Compound; Space group; Case; Functional; Remark; Vacancy-induced change in total magnetic moment [μ_B]
K2CdTe2; #72; V_Cd^{0}; r²SCAN+rVV10; -; 0.00
WFePt2; #59; V_Fe^{0}; r²SCAN; -; -2.72
LiCrSi2O6; #14; V_O^{0}; r²SCAN+U; -; 0.00
LiCu5Mg3Zn4Al4Se16; #1; V_Zn^{0}; r²SCAN; -; 0.97
beta-Ga2Se3; Cc; neutral Ga vacancy; r²SCAN; -; 0.95
Pt3In2; #51; V_Pt^{0}; r²SCAN; -; 0.00
FeGaAlSe4; #82; V_Ga^{0}; r²SCAN; -; 1
FeInTeO6; #150; V_O^{0}; r²SCAN+rVV10; -; 0.00
ZnBe3Te4; #160; V_Zn^{0}; r²SCAN+rVV10; -; 0.00
Gd2RhAg; P4/mmm; neutral Rh vacancy; r²SCAN; -; 0.00
CoSc2O4; Fd-3m; neutral O vacancy; r²SCAN+U; -; 0.00
MnCo2Ni2Al5; R-3m; neutral Mn vacancy; r²SCAN; -; 5.91
BaCoN; #62; V_N^{0}; r²SCAN; -; 0.06
MgIrSi; #62; V_Mg^{0}; r²SCAN; -; 0.00
Sc4HfN5; Immm; neutral N vacancy; r²SCAN; -; 0.00
Al12C3N8; R3m; neutral N vacancy; r²SCAN; -; 0.00
Mo3S4; R-3; neutral S vacancy; r²SCAN; -; 0.00
Fe35Ga2Al7Si26; R-3; neutral Fe vacancy; r²SCAN; -; 0.00
PbMg2ZrO6; #146; V_O^{0}; r²SCAN; -; 0.00
Hf29RuN40; #12; V_N^{0}; r²SCAN; -; -1
Ti3B8O6N8; #147; V_N^{0}; r²SCAN; -; 1
MgHfGe3O9; #148; V_O^{0}; r²SCAN; -; 0.00
Hf3Zn5; #166; V_Hf^{0}; r²SCAN; -; 0.76
Zr4NbN5; #139; V_N^{0}; r²SCAN; -; 0.00
Hf3SiN; #63; V_N^{0}; r²SCAN; -; 0.00
FePd; #129; V_Fe^{0}; r²SCAN; -; -2.98
HoPt8; #139; V_Pt^{0}; r²SCAN; 4f moments left out; 0.00
Ca6Mg2As2Te5; #166; V_Te^{0}; r²SCAN+rVV10; -; 0.00
BaCdS2; Pnma; neutral Cd vacancy; r²SCAN+rVV10; -; 0.00
Th3NiPt2; Cmcm; neutral Ni vacancy; r²SCAN; -; 0.00
K3Ga3As4O12; #220; V_Ga^{0}; r²SCAN; -; 3
Fe2Rh3Zn; P-3m1; neutral Fe vacancy; r²SCAN; -; -4.62